Calculated properties

At the CCSD(T)//ωB97X-D3(BJ) level, the reaction Co(SiCl3)(CO)(g) + e⁻ → Co(CO)(g) + SiCl3⁻(g) (remark: not checked against measurements) shows a thermochemical threshold energy at 0 K of 0.08 eV.
At the PBEsol on HSE06 geometries level, a missing O atom adjacent to a Ga-for-Al substitution in theta-Al2O3 (charge -1, spin 1/2, on the Al site with 4 O at a mean 1.77 Å and the O site with 3 Al at a mean 1.79 Å, about C1 symmetry, nucleus: Al with 3 O at 1.81 to 1.88 Å and 1 Ga at 2.42 Å, 2.99 Å from the atom with the most spin) shows a quadrupole coupling eQVzz/h of ²⁷Al of -7.80 MHz and a net spin on the atom (in its Voronoi cell) of 0.181 electrons.
At the rev-vdW-DF2 level, Al(N(CH3)2)Cp adsorbed on Al-terminated NiAl(100) (remark: an adsorbate's ring lies on the surface, and has nearly left its metal) shows a Al-C bond length within the adsorbate of 1.98 Å.
According to r2SCAN, a Ni interstitial in GaP (ground-state configuration along the migration path) (remark: not checked against measurements) has a lowest principal value of the elastic dipole (positive if it expands the crystal) (charge 0) of 2.5 eV, a middle principal value of the elastic dipole (positive if it expands the crystal) (charge 0) of 2.5 eV and a highest principal value of the elastic dipole (positive if it expands the crystal) (charge 0) of 4.9 eV.
According to HSE06 on r2SCAN geometries, an O atom (bonded to 1 Ga and 3 Zn; 2.74 Å from the defect) at interstitial H (charge -1; as H on metal; nearest metals Zn at 1.6 Å, Zn at 1.7 Å, Zn at 2.0 Å, Zn at 2.7 Å and Zn at 3.4 Å) in amorphous Ga-Zn oxide (Ga:Zn = 1:2) (remark: such values missed their lab check; a learned potential made the glass; usually not the lowest form at this charge) has a quadrupole coupling C_Q of ¹⁷O of -3.23 MHz.
According to PBEsol on r2SCAN geometries, interstitial Co in amorphous AlN (E_F at midgap) (remark: not checked against measurements; a learned potential made the glass) has a most stable charge state of 0.00 e.
At the HSE06 level, Hf on Si's site next to O on N's site in beta-Si3N4 (P63/m) (charge 0, spin 1/2, on the N site with 3 Si at a mean 1.73 Å, about Cs symmetry, nucleus: Si with 4 N at 1.66 to 1.76 Å, 3.05 Å from the atom with the most spin, mean of 2 alike) (remark: this charge is never the stable one; the isotropic part lacks core polarization) shows a principal ²⁹Si hyperfine value (smallest in size) of -52.8 MHz, a principal ²⁹Si hyperfine value (middle in size) of -53.2 MHz and a principal ²⁹Si hyperfine value (largest in size) of -61.6 MHz.
At the HISS level, an O vacancy near the interface of HfSiO4 on Si(001) (7.1 Å into the amorphous HfSiO4 from interface 1, the upper (001) face of Si against HfSiO4, total charge +1, reaction: H in the O vacancy → the vacancy + H on a nearby anion) (remark: one path at one site in one model; not checked against measurements) shows a forward barrier of 2.96 eV.
According to r2SCAN, crystalline Si3Ge (P-4m2) with 1.9×10²⁰ cm⁻³ of Te impurities at 0.521% Si-site occupancy (ordered alloy, periodic neutral dopants, 2Si+2Ge neighbor site, undoped r2SCAN lattice parameters, site sym. mm2, w/o SOC) (remark: not checked against measurements; another form is close in energy, and other methods may prefer it; one dopant per cell can't show mixed charge states) has a number of free electrons per dopant of 2.
According to HSE06, a Ru-for-Zr substitution in monoclinic ZrO2 (charge +1, spin 3/2, about C1 symmetry, nucleus: Zr with 7 O at 2.05 to 2.33 Å, 3.37 Å from the atom with the most spin) (remark: hardly checked against measurements for such a metal; the isotropic part lacks core polarization) has an axial ⁹¹Zr hyperfine coupling b (A∥ = a + 2b) of -0.63 MHz.
At the ωB97M-V//ωB97X-D3(BJ) level, the gas-phase dissociative electron attachment e⁻ + VCpF → VF + Cp⁻ (remark: not checked against measurements) shows a thermochemical threshold energy at 0 K of 2.77 eV.
At the harmonic transition-state theory on r2SCAN+rVV10//rev-vdW-DF2 level, the reaction Cu(acac)* → Cu(CH3C(O)CHC(CH2)O)* + H* on Al/Cu-terminated η2-CuAl(001) (axes b < c < a) (acac: acetylacetonate) (remark: the same calculation in rev-vdW-DF2 missed its lab check on barriers) shows a log10 of the forward rate constant in s⁻¹ (200 °C) of 3.4, a log10 of the forward rate constant in s⁻¹ (300 °C) of 5.1, a log10 of the forward rate constant in s⁻¹ (400 °C) of 6.3 and a log10 of the backward rate constant in s⁻¹ (300 °C, per site at unit coverages) of 1.2.